unsupported (010) nanosheet comprising 4 cationic layers of orthorhombic Pca21-Hf0.5Zr0.5O2, polar axis c, Hf and Zr in alternate planes, with 2 H2O taken up on each face per 27 Å² cell / r2SCAN+rVV10 (remark: not checked against measurements) / mean bond length of O bound to 4 cations (at the surface): 2.17 Å / mean Bader charge of O bound to 4 cations (at the surface): -1.34 e / mean bond length of OH bound to 1 cation (at the surface): 2.01 Å / mean Bader charge of OH bound to 1 cation (at the surface): -0.66 e / mean bond length of OH bound to 2 cations (at the surface): 2.16 Å / mean Bader charge of OH bound to 2 cations (at the surface): -0.68 e
free-standing (001) slab of monoclinic (P21/c) HfO2 with 6 cation layers, with 1 HCl taken up on each face per 26 Å² cell / r2SCAN+rVV10 (remark: not checked against measurements) / mean bond length of O bound to 4 cations (at the surface): 2.19 Å / mean Bader charge of O bound to 4 cations (at the surface): -1.35 e / mean bond length of OH bound to 2 cations (at the surface): 2.13 Å / mean Bader charge of OH bound to 2 cations (at the surface): -0.66 e